Calculated properties

Formula, Space group, Case, Functional, Computed bandgap [eV]
Al₄Ga₃P₆As, R3m, on the lattice of Ga3Al4P6Sb, BEEF-vdW, 1.46